Simulation summary

hafnium zirconate (P4̄m2, no. 115), 1 + 1 superlattice by DFT (PBEsol) => cell volume per atom 11 A^3/atom
B₂NP (Pmc2₁, no. 26), +1.2% biaxial strain in the (001) plane by DFT (r2SCAN) => maximum first-shell bond length around phosphorus 1.976 Å, strain perpendicular to the (001) plane -0.152 %